Computed values

| Crystal | Space group | System | Functional | Remark | Result |
|---|---|---|---|---|---|
| YIn3N4 | Pm-3m | neutral Y interstitial, 32-atom cell | r2SCAN | - | electronic density of states near the Fermi level (within about 0.4 eV) 0.109 states/eV per atom |
| orthorhombic YSc4O | Cmcm | point defect Ta_Y, substituted fraction x = 1/4 | BEEF-vdW | - | electronic density of states near the Fermi level (within about 0.4 eV) 1.084 states/eV per atom |
| monoclinic WVS2Se2 | Pm | neutral point defect S_i, calculated in a cell of 24 atoms | rVV10 | - | electronic density of states near the Fermi level (within about 0.4 eV) 0.399 states/eV per atom; DOS spin polarization near EF -4.32 %; cell spin magnetic moment 1.299 μ_B; highest spin moment of any atom 0.312 μ_B |
| rhombohedral Ti3PtSe6 | R-3 | - | TM | doubtful: the average over energy may be far from the value at the Fermi level itself, and can even change the other way | electronic density of states near the Fermi level (within about 0.4 eV) 0.536 states/eV per atom |
| trigonal Sr3CaAl8 | P3m1 | point defect Ga_Al (site 1 of 4), substituted fraction x = 1/24 | r2SCAN+SOC | - | electronic density of states near the Fermi level (within about 0.4 eV) 0.452 states/eV per atom |
| monoclinic Ca3Ag2Al9 | C2/m | neutral point defect N_i, calculated in a cell of 28 atoms | HSE06 | - | electronic density of states near the Fermi level (within about 0.4 eV) 0.213 states/eV per atom |
| CaCuBi2 | P4/nmm | - | optPBE-vdW | doubtful | electronic density of states near the Fermi level (within about 0.4 eV) 0.454 states/eV per atom |
| monoclinic Mg2Ge2S3Te3 | Cm | - | r2SCAN | - | electronic density of states near the Fermi level (within about 0.4 eV) 0.260 states/eV per atom |
| triclinic W2Te5Se | P1 | - | r2SCAN | - | electronic density of states near the Fermi level (within about 0.4 eV) 0.380 states/eV per atom |
| orthorhombic Ti3Ru4Al | Pmmm | - | r2SCAN | - | electronic density of states near the Fermi level (within about 0.4 eV) 0.390 states/eV per atom; Voigt–Reuss–Hill shear modulus 113.7 GPa; VRH-averaged elastic modulus E 292.8 GPa; Hill-averaged Poisson ratio 0.287; longitudinal wave speed cL in a polycrystal 6.713 km s⁻¹; aggregate shear-wave velocity VS 3.668 km s⁻¹ |
| monoclinic Mn3Fe3Pt2Ni4 | P2/m | neutral point defect Ni_Mn (next to 4 Mn, 4 Ni and 4 Pt), calculated in a cell of 36 atoms | r2SCAN | - | electronic density of states near the Fermi level (within about 0.4 eV) 0.579 states/eV per atom; DOS spin polarization near EF -36.20 %; cell spin magnetic moment 49.97 μ_B; highest spin moment of any atom 3.730 μ_B |
| tetragonal RhPt6Au | P4/mmm | point defect Zn_Au, substituted fraction x = 1/4 | r2SCAN | - | electronic density of states near the Fermi level (within about 0.4 eV) 1.347 states/eV per atom |
| ZrNbCN | P4mm | Hf substituting for Nb (next to 1 C and 5 N), 12.5% Hf | r2SCAN | - | electronic density of states near the Fermi level (within about 0.4 eV) 0.334 states/eV per atom |
| tetragonal YScNb2Ge2 | P4mm | neutral point defect Va_Ge (next to 4 Nb, 1 Sc and 4 Y), calculated in a cell of 24 atoms | vdW-DF-cx | - | electronic density of states near the Fermi level (within about 0.4 eV) 0.927 states/eV per atom |
| orthorhombic Fe5Pt4Ni7 | Pmmm | point defect Al_Fe (site 2 of 3), Al doping level: 10% | PBEsol | - | electronic density of states near the Fermi level (within about 0.4 eV) 0.882 states/eV per atom; DOS spin polarization near EF -46.38 %; cell spin magnetic moment 37.87 μ_B; highest spin moment of any atom 3.039 μ_B |
| Mg2In9Sn | P4/mmm | neutral In vacancy (site 4 of 4), 24-atom cell | TM | - | electronic density of states near the Fermi level (within about 0.4 eV) 0.458 states/eV per atom |
| hexagonal YCu3Al2 | P6/mmm | - | rMS-RPBEl | - | electronic density of states near the Fermi level (within about 0.4 eV) 0.429 states/eV per atom |
| cubic Pd3In | Pm-3m | point defect Ge_In, substituted fraction x = 1/8 | PBEsol | - | electronic density of states near the Fermi level (within about 0.4 eV) 0.739 states/eV per atom |
| D019 Fe3Ga | P6_3/mmc | point defect Na_Ga, substituted fraction x = 1/6 | MS-B86bl | - | electronic density of states near the Fermi level (within about 0.4 eV) 0.635 states/eV per atom; DOS spin polarization near EF -38.96 %; cell spin magnetic moment 43.21 μ_B; highest spin moment of any atom 2.471 μ_B |
| monoclinic ZrPdGe | P2_1/m | - | v2-sregTM | - | electronic density of states near the Fermi level (within about 0.4 eV) 0.358 states/eV per atom |
| BaFeNiP2 | Imm2 | Cs substituting for Ba, 1 in 6 | PBEsol | - | electronic density of states near the Fermi level (within about 0.4 eV) 0.647 states/eV per atom; cell spin magnetic moment 0.000 μ_B; highest spin moment of any atom 1.033 μ_B |
| orthorhombic IrNi5Au2 | Immm | - | PBEsol | doubtful | electronic density of states near the Fermi level (within about 0.4 eV) 1.678 states/eV per atom; DOS spin polarization near EF -19.58 %; highest spin moment of any atom 0.380 μ_B |
| orthorhombic Mg2AgGa8 | Cmmm | point defect Al_Ga (site 3 of 3), substituted fraction x = 1/24 | SOGGA | - | electronic density of states near the Fermi level (within about 0.4 eV) 0.357 states/eV per atom |
| rhombohedral Ag4Mn3Te8 | R-3m | point defect Bi_Mn, substituted fraction x = 1/6 | PBEsol | - | electronic density of states near the Fermi level (within about 0.4 eV) 0.549 states/eV per atom; DOS spin polarization near EF 12.43 %; cell spin magnetic moment 16.39 μ_B; highest spin moment of any atom 3.483 μ_B |